DFT results

Al6CuNi in P-6m2, No. 187 / DFT-LDA / calculated band gap 0.00 eV
NiReGe in F-43m, No. 216 / MACE-MPA-0 (machine-learned potential) / min. optical phonon freq. at Γ (imag. as negative) 135.8 cm^-1
VBiTe3, 2D sheet, in the BiSbTe3 lattice / DFT-LDA / max. atomic spin moment ms 2.038 Bohr magnetons
LuLaMgO4 in I4mm, No. 107, under an applied pressure of 6 GPa / r²SCAN / unit-cell parameter a 3.765 Å / c lattice constant 11.95 Å / crystallographic density Dx 7.880 g cm⁻³ / average distance from each atom to its closest neighbor 2.038 Å / minimum first-shell distance around O 1.883 Å / maximum first-shell bond length around oxygen 2.273 Å
DyLaNi2C4 in Amm2 / SevenNet-l3i5 (machine-learned potential) / polycrystalline shear modulus in the Voigt-Reuss-Hill approximation 58.83 GPa / Young's modulus (Voigt–Reuss–Hill average) 155.7 GPa
GeCuPF in P4/mmm, on the lattice of SnCuPF / r²SCAN / density of states N(E) averaged over approximately EF ± 0.2 eV 0.202 states/eV per atom / Fermi-surface average of vF 10.28 10⁵ m/s / polycrystalline shear modulus in the Voigt-Reuss-Hill approximation 30.13 GPa / Young's modulus (Voigt–Reuss–Hill average) 71.86 GPa / elastic constant C11 59.87 GPa / elastic constant C12 -6.72 GPa
B2 FeTi, under an applied pressure of 2 GPa / GGA-PBE / unit-cell parameter a 2.944 Å / crystallographic density Dx 6.751 g cm⁻³ / average distance from each atom to its closest neighbor 2.549 Å / minimum first-shell distance around Ti 2.549 Å / maximum first-shell bond length around titanium 2.549 Å / relative volume change -1.034 % [measured: FeTi (CsCl type, Pm-3m) at ambient pressure: a = 2.975 Å, density = 6.5 g/cm³]
LuSc2LaO6 in R32, No. 155 / GGA-PBE / unit-cell parameter a 5.702 Å / c lattice constant 13.87 Å / crystallographic density Dx 6.377 g cm⁻³ / average distance from each atom to its closest neighbor 2.127 Å
CsCl-type RhIn in Pm-3m, No. 221, in the ZrRh lattice / PET-MAD-S 1.6 (machine-learned potential) / compression modulus 101 GPa
TaZrCN in P3m1, +2.4% uniaxial strain along [1-100] / WC / density of states N(E) averaged over approximately EF ± 0.2 eV 0.719 states/eV per atom / Fermi-surface average of vF 2.963 10⁵ m/s
W2GeSi3 in Imma, No. 74 / GGA-PBEsol / density of states N(E) averaged over approximately EF ± 0.4 eV 0.173 states/eV per atom
HfSn3O8 in Pmmm / GGA-PBEsol / calculated band gap 0.89 eV
rock-salt SnSb in Fm-3m, -1% uniaxial strain along [001] / GGA-PBEsol / min. optical phonon freq. at Γ (imag. as negative) 81.83 cm^-1
MoIrO5 in Amm2, No. 38 / r²SCAN / density of states N(E) averaged over approximately EF ± 0.2 eV 0.245 states/eV per atom
Cd2AsH in P4/mmm, No. 123 / GGA-PBEsol / E_f 0.18 eV atom⁻¹
SbB2N3 in Cmc21, No. 36 / SevenNet-l3i5 (machine-learned potential) / compression modulus 70 GPa
As2S3, sheet, -2% uniaxial strain in its plane, at right angles to a shortest lattice vector / PBE+D4 / ionization potential 5.69 eV
W3Ti in Ama2, No. 40 / GGA-PBEsol / E_f 0.05 eV atom⁻¹
CuS in Fm-3m, No. 225, in the CuSe lattice / GGA-PBE / density of states N(E) averaged over approximately EF ± 0.2 eV 0.670 states/eV per atom / Fermi-surface average of vF 6.342 10⁵ m/s
bcc Cu / DFT-LDA / density of states N(E) averaged over approximately EF ± 0.2 eV 0.295 states/eV per atom / Fermi-surface average of vF 11.07 10⁵ m/s / energy relative to the I4/mmm phase 2.16 meV atom⁻¹
SiC in P-6m2 / GGA-PBEsol / crystallographic density Dx 3.126 g cm⁻³ / average distance from each atom to its closest neighbor 1.821 Å / unit-cell parameter a 3.077 Å / c lattice constant 10.39 Å / mean distance between the carbon site and the 4 closest atoms 1.858 Å [measured: SiC (α (hexagonal), P63mc): density = 3.217 g/cm³]
TiZrO4 in Pmmm, No. 47 / r²SCAN / maximum first-shell bond length around zirconium 2.112 Å
Al2BiLa3O9 in P4/mmm, No. 123 / GGA-PBEsol / crystallographic density Dx 7.101 g cm⁻³ / average distance from each atom to its closest neighbor 2.078 Å / unit-cell parameter a 4.045 Å / c lattice constant 11.77 Å / mean distance between the bismuth site and the 6 closest atoms 2.111 Å
MoWSe4 in Pmmn, No. 59, [001] axis strained by -4.5%, remaining dimensions unchanged / PBE+D3(BJ) (remark: without LO-TO splitting) / highest Γ-point phonon frequency 346 cm^-1